Computed values

Crystal	Symmetry	Case	Functional	Calculated band gap [eV]
ordered WS0.75Se1.25	P3m1	biaxial ε_∥ = +2%, (0001) plane	DFT (LDA)	0.30
ordered InP0.875As0.125	Cm	-	HSE06@PBE	1.08
ZnSiO3	Ibam	-0.75% [100] uniaxial strain	HSE06@PBE	5.46
CoIr7Zr4	C2/m	-	DFT (PBEsol)	0.00